* [VF2(OH)(H2O)3] species in an aqueous medium, octahedral triplet, two unpaired electrons: B3LYP-D4/C-PCM with 12 explicit outer waters mean bond length from V to F 1.930 Å, mean bond length from V to hydroxide 1.891 Å, mean bond length from V to water 2.123 Å, number of hydrogen bonds donated to the outer waters 7, number of hydrogen bonds accepted from the outer waters 8